Simulation summary

According to PBE0-D3(BJ)//ωB97X-D3(BJ), the gas-phase dissociation GaF3(OMe2) → GaF2(OMe2) + F (remark: not checked against measurements) has a 0 K bond dissociation energy of 5.40 eV.
At the B2GP-PLYP-D3(BJ)//ωB97X-D3(BJ) level, the reaction WH2Cl2(g) → WHCl2(g) + H(g) (remark: not checked against measurements) shows a 0 K bond dissociation energy of 2.88 eV.